Simulation summary

crystal; space group; functional; result; measured
C2GaMgMn4; P-6m2; r²SCAN; "reflectivity for light of wavelength 450 nm 48 %; reflectivity for light of wavelength 550 nm 50 %; reflectivity for light of wavelength 633 nm 49 %; reflectivity for light of wavelength 650 nm 49 %"; -
Ni2SbY6; Immm; r²SCAN; "ħω_p (intraband, unscreened) 1.50 eV; lowest unscreened intraband plasma energy over electric-field directions 1.42 eV; lowest plasmon energy 13.25 eV; −ε′/ε″ (633 nm) 0.03; α_s (opaque sample) 46 %; visible light transmittance of a 10 nm film 31 %"; -
Al4H3O15P3; C2/c; r²SCAN shifted to the HSE06 gap; "n_∞ 1.60; high-frequency relative permittivity 2.56; refractive index n (λ = 589 nm) 1.61; birefringence Δn at long wavelengths 0.021; double refraction for 589 nm light 0.021; Abbe number (ν_d) 97"; refractive index = 1.643 (trolleite, at 589 nm, greatest principal value)
Sc2VInC; P4/mmm; r²SCAN; "Bader partial charge averaged over Sc sites 1.55 e; Bader partial charge averaged over V sites 0.80 e; Bader partial charge averaged over In sites -1.66 e; Bader partial charge averaged over C sites -2.24 e"; -
Sr3CdO4; Cmmm; r²SCAN; "V_zz at the Cd nucleus -1.39 ×10²¹ V/m²; cadmium electric field gradient (EFG) asymmetry parameter 0.02"; -
Hf3NbSe8; R-3m; r²SCAN+rVV10; "V_zz at the Hf nucleus -8.08 ×10²¹ V/m²; hafnium electric field gradient (EFG) asymmetry parameter 0.56; unsigned quadrupole coupling constant (QCC) of Hf 658 MHz; max. NQR freq. (Hf) 136 MHz; V_zz at the Nb nucleus -3.52 ×10²¹ V/m²; niobium electric field gradient (EFG) asymmetry parameter 0.00"; -
In2RhSm; Cmcm; r²SCAN; "n(Sm 5d) per atom summed over filled states 2.1; E_F-referenced center of mass of the occupied Sm 5d partial DOS -2.47 eV; n(Rh 4d) per atom summed over filled states 8.5; E_F-referenced center of mass of the occupied Rh 4d partial DOS -2.30 eV; n(In 5s) per atom summed over filled states 1.1; E_F-referenced center of mass of the occupied In 5s partial DOS -6.15 eV"; -
Y3P2Te; P-3m1; r²SCAN; "elastic shear modulus 55.0 GPa; tensile modulus 135 GPa; lateral contraction ratio ν 0.22; density 5.07 g/cm^3; inverse volume compressibility 80.9 GPa; universal anisotropy factor A_U 0.48"; -
Au3In4La; P4/mmm; r²SCAN; "first-neighbor distance r(Au–Au) 2.67 angstrom; distance between the nearest gold and indium atoms 2.79 angstrom; distance between the nearest lanthanum and gold atoms 3.47 angstrom"; -
AlBiO6Sr2; I4/m; r²SCAN; ΔH_f -2.48 eV per atom; -
LaPd4Y; Cmcm; r²SCAN; mean imaginary dielectric constant ε₂ due to interband transitions at wavelengths of 800 to 2500 nm 31; -
Au2Zr; P6/mmm; r²SCAN; "imaginary part of the interband dielectric function at 3 eV 11; imaginary part of the interband dielectric function at 5 eV 8.7"; -